Computed values

- trigonal CoPtF6 (P-31c): DFT-PBEsol Voigt–Reuss–Hill shear modulus 32.53 GPa, Young's modulus E in the Hill approximation 84.40 GPa, elastic stiffness coefficient c11 94.23 GPa, elastic stiffness coefficient c12 44.64 GPa, elastic stiffness coefficient c13 59.83 GPa, elastic stiffness coefficient c33 118.2 GPa
- orthorhombic ZnBe4SeTe4 (Imm2): MS1 (remark: doubtful: it includes the strain energy of another functional's geometry) ΔEf -0.5 eV per atom
- monoclinic VSn2S4Se2 (Cm), ferromagnetic: rVV10 a-axis lattice constant 13.65 Å, cell parameter along the b axis 3.675 Å, length of lattice vector c 8.699 Å, volumetric mass density 4.488 g cm⁻³, mean distance to the closest neighbouring atom 2.519 Å, conventional unit-cell parameter β 103.0 deg
- orthorhombic Pb2HgZnSe4 (Pmmm): DFT-HSE06 computed band-gap energy 0.0 eV
- hexagonal Zr2NiSbP (P6_3/mmc), +3.6% biaxial (0001) strain at constant perpendicular cell length: PBEsol+DMFT maximum dynamically screened moment of a d shell in the paramagnetic state 0.046 μB, maximum instantaneous local moment of a d shell 0.991 μB, quasi-particle mass in units of the bare band mass 1.042
- Fe6GaGe2 (P-62m): DFT-HSE06 (remark: doubtful) average volume per atom 14 Å³ per atom
- tetragonal GaAl4N5 (I4/m): HSE06+BSE 589 nm refractive index with excitonic contributions included 2.411
- rhombohedral Sc2CS (R-3m): DFT-r2SCAN ΔEf -1.6 eV per atom
- orthorhombic NbCuNi (Pma2): SOGGA ΔEf -0.1 eV per atom
- Co5PdNi2 (R3m), at 5 GPa: EAM (force field) average volume per atom 11 Å³ per atom
- cubic CdHg3S4 (P-43m), biaxial ε∥ = -3%, (110) plane: r2SCANh computed minimum direct band gap 0.700 eV
- monoclinic Sn4Ge2S3Te3 (P2/m), pressure: 4.5 GPa: DFT-r2SCAN a-axis lattice constant 7.189 Å, cell parameter along the b axis 4.064 Å, length of lattice vector c 10.30 Å, volumetric mass density 6.062 g cm⁻³, mean distance to the closest neighbouring atom 2.799 Å, minimum distance from S to its nearest neighbors 2.701 Å
- NaIrS2 (P-3m1): DFT-PBEsol Debye temperature (elastic) 316.1 K
- Ba3Ge2Si2 (Immm), at 1.5 GPa: DFT (LDA) D(E) averaged from about 0.2 eV below to about 0.2 eV above EF 0.580 states/eV per atom
- monoclinic Na3SiTe3 (C2/m): SevenNet-0 (machine-learned potential) ΔEf -0.7 eV per atom
- rhombohedral WAl5 (R32), +2% biaxial (10-10) strain at constant perpendicular cell length: LDA+SOC D(E) averaged from about 0.2 eV below to about 0.2 eV above EF 0.272 states/eV per atom, E_strained − E_unstrained 12.30 meV/atom, average in-plane stress (tensile positive) 6.362 GPa
- Ca4N2Se (Cmcm): DFT-r2SCAN ΔEf -1.3 eV per atom
- monoclinic CdHg3Mg4S2Se6 (Cm), uniaxially strained by +1% along [010]: DFT-HSE06 largest S–ligand distance in the first coordination shell 2.594 Å, mean lateral strain ε_lat -0.353 %
- Cs2BaZn2Se4 (C2/m): BEEF-vdW bulk modulus 18 GPa
- monoclinic Lu2ScAlO6 (C2/m): SevenNet-0+D3(BJ) (machine-learned potential) average volume per atom 11 Å³ per atom
- hexagonal VTe2 (P6_3mc), pressure: 0.5 GPa: DFT-HSE06 (remark: doubtful) magnetic moment per atom 0.5 μ_B/atom
- Cu3Au-type MnPt3, ↑↑ spin arrangement: DFT-PBEsol a-axis lattice constant 3.872 Å, volumetric mass density 18.32 g cm⁻³, mean distance to the closest neighbouring atom 2.738 Å; vs measured: MnPt3 (cP4, Pm-3m): a = 3.9 Å
- tetragonal HfRhIn5 (P4/mmm), pressure: 0.5 GPa: DFT-PBEsol D(E) averaged from about 0.2 eV below to about 0.2 eV above EF 0.414 states/eV per atom
- cubic K2AgLaCl6 (Fm-3m): HSE06@PBE computed minimum direct band gap 5.348 eV